* ordered NbS1.5Te0.5, sheet: r²SCAN (remark: doubtful) vacuum work function 5.9 eV
* HfZrS2Te2, sheet, +1.5% uniaxial strain in its plane, at right angles to a shortest lattice vector, other dimensions held: DFT-LDA vacuum work function 5.3 eV
* AgSbGa2S5, sheet: r²SCAN (remark: doubtful) vacuum work function 3.8 eV
* GeSeTe, sheet, on the lattice of PtSeTe: HSE (remark: doubtful: this k-mesh is coarse for a metal) vacuum work function 5.4 eV
* Re2S2SeTe, sheet, on the lattice of W2S2SeTe: GGA-PBEsol (remark: doubtful) vacuum work function 4.7 eV
* ordered TiS0.5Se1.5, sheet: DFT-LDA vacuum work function 5.6 eV
* ordered SnSe0.75Te1.25, sheet: GGA-PBEsol (remark: doubtful) vacuum work function 5.2 eV
* MoReS4, sheet: DFT-LDA vacuum work function 4.7 eV